DFT results

According to HSE06 at r²SCAN's lattice, a magnesium–titanium defect pair (Mg_Si–Ti_Si) in 4H-SiC in P6_3mc (4H polytype, charge 0, C1 symmetry) (remark: the ground state's spin is unsure) has a mean distance from Mg to 4 C neighbours (for the defect's Mg) of 2.109 Å.